Crystal	Symmetry	Functional	Result	observed
Li3AuO	#221	DFT (r2SCAN)	net magnetic moment 0.00 μB per atom	-
AgAl3S5	#1	r2SCANh	net magnetic moment 0.00 μB per atom	-
silver indium ditelluride (AgInTe2)	#122	hybrid DFT (HSE06)	theoretical least direct gap 0.99 eV; density 5.80 g/cm³; energy above competing phases -63 meV/atom	smallest direct gap = 1.12 eV (300 K, absorption), density = 6.12 g/cm³ (chalcopyrite, X-ray)
Ag2CdSnSe4	#82	r2SCAN+rVV10	volume 27.6 Å³ per atom	-
V2ReOs2Al	P-3m1	DFT (r2SCAN)	net magnetic moment 0.00 μB per atom	-
MgNbF6	#2	DFT (r2SCAN)	density 3.43 g/cm³; cohesive energy 5.15 eV/atom	-
Ti2Cu4Al	#166	DFT (r2SCAN)	theoretical band gap 0.00 eV	-
Ce4NiPbSb3	#71	DFT (r2SCAN)	net magnetic moment 0.06 μB per atom	-